Calculated properties

compound & symmetry & case & functional & result \\
\hline
LiCoPO4 & Pnma & +3% uniaxial strain along [010], other dimensions held & SevenNet-0 (machine-learned potential) & energy difference ΔE with respect to the unstrained lattice 3.376 meV atom⁻¹; uniaxial stress (tension positive) 3.396 GPa \\
ordered Hg$_{0.5}$Cd$_{0.5}$Se$_{0.25}$S$_{0.25}$Te$_{0.5}$ & Pmm2 & +0.5% biaxial strain in the (001) plane & LDA & energy difference ΔE with respect to the unstrained lattice 0.173 meV atom⁻¹; mean biaxial stress (tension positive) 0.219 GPa \\